First-principles data

GeSiC (P1, #1), Sb at the Ge position (site 3 of 4), 1 out of 8 by r²SCAN → lattice constant a 3.346 Å, b-axis length 6.067 Å, unit-cell parameter c 9.284 Å, doped-site bond distance d_avg, averaged over the 4 nearest neighbours 2.472 Å, atomic volume change ΔΩ/Ω0 3.406 %
Ti10Si7 (P-31m), As substituting for Si (12-fold site), 1 in 14 by HSE06 → electronic DOS in a window of about ±0.4 eV centered on the Fermi energy 0.452 states/eV per atom
(010)-oriented Au7Zn2Ga2 surface (Imm2, #44), 18.5 Å thick film by HSE06 → electronic DOS in a window of about ±0.2 eV centered on the Fermi energy 0.238 states/eV per atom
La2Rh3ZnSi4 (P-4m2, #115), Au at the Rh position (5-fold site), 1 out of 12 by optB88-vdW (remark: doubtful: it includes the strain energy of another functional's geometry) → substitution energy 0.8 eV
(100)-oriented Sc5Fe surface (C2/m, #12), 15.3 Å thick film by MS-PBEl (remark: doubtful: it includes the strain energy of another functional's geometry) → surface energy γ 1.1 J/m^2
PdIn2 (I4/mcm, #140) by GGA-PBEsol → electronic DOS in a window of about ±0.4 eV centered on the Fermi energy 0.393 states/eV per atom
Ba3NiN2O (P4/mmm, #123), neutral missing Ba atom (6-fold site), 28-atom supercell by HSE06 → theoretical largest eigenvalue gap in the neighborhood of the Fermi level 0.795 eV, theoretical energy gap between occupied and unoccupied states 0.000 eV, total spin magnetic moment of the cell 6 μ_B, maximum local spin moment 1.182 μ_B
(11-20)-oriented Ba2Rh surface (P-3m1, #164), 11.1 Å thick film by LDA → electronic DOS in a window of about ±0.2 eV centered on the Fermi energy 0.740 states/eV per atom